Simulation summary

Task: estimate the r2SCAN+D3(BJ) result for C8H22N2O20 [P-1, No. 2] (remark: doubtful).
Answer: hole mass (harmonic mean over directions) 6.429 m_e

Q: What does MS2 give for Lu6TeO12 [R-3, No. 148] (cell parameters taken from Bi6TeO12)?
A: The hole mass (harmonic mean over directions) is 4.093 m_e.

Q: What does r²SCAN give for RbScS2 [P63/mmc] (on the lattice of CsScS2)?
A: The hole mass (harmonic mean over directions) is 0.615 m_e.

Task: estimate the HSE12 result for Gd2Si2O7 [C2/m, No. 12] (remark: doubtful).
Answer: hole mass (harmonic mean over directions) 1.975 m_e

Q: What does rVV10 give for C11H17NO3 [P1, No. 1] (remark: doubtful)?
A: The hole mass (harmonic mean over directions) is 4.470 m_e.

Task: estimate the rVV10 result for C5FeO5 [C2/c, No. 15] (biaxially strained by +1.2% in the (100) plane) (remark: doubtful).
Answer: hole mass (harmonic mean over directions) 6.040 m_e

Task: estimate the AM05 result for AgAlO2 [P63/mmc, No. 194] (+2.25% shear deformation between [0001] and [11-20]) (remark: doubtful).
Answer: hole mass (harmonic mean over directions) 2.901 m_e

Q: What does GGA-PBEsol give for LuInO3 [R3c, No. 161] (remark: doubtful)?
A: The hole mass (harmonic mean over directions) is 1.504 m_e.

Q: What does GGA-PBEsol give for ordered Ag2Si0.5Ge0.5S3 [Cm, No. 8] (pressurized to 2 GPa)?
A: The hole mass (harmonic mean over directions) is 0.846 m_e.

Task: estimate the GGA-PBEsol result for Cd3Be2SSe4 [R3m, No. 160].
Answer: hole mass (harmonic mean over directions) 0.332 m_e

Task: estimate the TASK result for ZnPbHg6S8 [Pm] (remark: doubtful).
Answer: hole mass (harmonic mean over directions) 2.105 m_e

Task: estimate the r²SCAN result for Pb5TaSb3O15 [P3m1, No. 156].
Answer: hole mass (harmonic mean over directions) 5.064 m_e

Q: What does HSE06+D3 give for C22H24S2 [P-1, No. 2] (pressurized to 1.5 GPa) (remark: doubtful)?
A: The hole mass (harmonic mean over directions) is 2.416 m_e.

Task: estimate the r2SCAN+SOC result for ThRhAs [F-43m, No. 216].
Answer: hole mass (harmonic mean over directions) 0.555 m_e

Q: What does r²SCAN give for Sr2TiPtO6 [P4/mbm, No. 127] (remark: doubtful)?
A: The hole mass (harmonic mean over directions) is 1.687 m_e.

Q: What does LDA give for Bi2SnGeSb2Te8 [Pm]?
A: The hole mass (harmonic mean over directions) is 0.114 m_e.

Q: What does PBEsol+D3(BJ) give for Mg2SiO4 [P-3m1, No. 164] (biaxially strained by -2.4% in the (0001) plane)?
A: The hole mass (harmonic mean over directions) is 3.572 m_e.

Task: estimate the GGA-PBEsol result for Na2TlInBr4 [P-1, No. 2].
Answer: hole mass (harmonic mean over directions) 0.225 m_e and energy relative to the P2/m order with 46% unlike pairs 12.54 meV/atom

Q: What does r²SCAN give for BeCN2 [I-42d, No. 122] (biaxially strained by +0.75% in the (001) plane)?
A: The hole mass (harmonic mean over directions) is 1.791 m_e, the energy relative to the unstrained cell is 0.210 meV/atom and the mean in-plane stress, positive in tension is 0.917 GPa.

Task: estimate the rSCAN result for Ca2AlNbO6 [Fm-3m, No. 225].
Answer: hole mass (harmonic mean over directions) 1.167 m_e

Task: estimate the LDA result for CBrAs [R3m, No. 160] (biaxially strained by -1% in the (0001) plane).
Answer: hole mass (harmonic mean over directions) 0.673 m_e, energy relative to the unstrained cell 0.686 meV/atom and mean in-plane stress, positive in tension -0.279 GPa

Q: What does GGA-PBEsol give for V2O5 [I4/mmm, No. 139] (remark: doubtful: the gap is so narrow that the bands may be inverted)?
A: The hole mass (harmonic mean over directions) is 1.811 m_e.

Q: What does GGA-PBEsol give for GeHfO3 [Pm-3m, No. 221] (pressurized to 6 GPa) (remark: doubtful)?
A: The hole mass (harmonic mean over directions) is 1.617 m_e.

Q: What does LAK give for RbY2TlSe4 [P-6m2, No. 187]?
A: The hole mass (harmonic mean over directions) is 0.905 m_e.